- BaTiSe2S (P4/mmm, #123): hybrid DFT (HSE06) theoretical band gap 0.1 eV
- YPt5Sn2 (Immm, #71): DFT (r2SCAN) unscreened plasma energy of free electrons 4.22 eV, least unscreened plasma energy over polarisations 2.58 eV, lowest plasmon 13.07 eV, plasmonic quality −ε1/ε2 at 633 nm 0.01, sunlight absorbed by an opaque piece 43 %, daylight through a 10 nm film 26 %
- Pt6Cu5In (P2/m): DFT (r2SCAN) interband ε2 (3 eV) 13, interband ε2 (5 eV) 5.3
- Mn4ZnGeN2 (P-6m2): DFT (r2SCAN) energy of formation -0.4 eV/atom